Computed values

Ni (Fm-3m), cadmium as a solute on the (111) face, unreconstructed, with the A step (close-packed, with a square microfacet), on the vicinal (557) surface with terraces 12.0 Å wide, one Cd per 7.3 Å of step, with Cd as an adatom on the terrace, in an fcc hollow
functional: r2SCAN+rVV10 on rescaled PBEsol geometries
magnetic moment of Cd: 0.0 μB